Calculated properties

[r2SCAN+rVV10 with HSE06 band edges] orthorhombic BaSi2O5 (100)/tetragonal Ag4SiO4 (101): valence-band edge of BaSi2O5 above that of Ag4SiO4 = -1.91 eV, conduction-band edge of BaSi2O5 above that of Ag4SiO4 = 2.97 eV
[r2SCAN+rVV10 with HSE06 band edges] P63/mmc MoSe2(0001) on R-3m KNdS2(0001) (remark: 4f levels left out): valence-band edge of MoSe2 above that of KNdS2 = -0.568 eV, conduction-band edge of MoSe2 above that of KNdS2 = -2.24 eV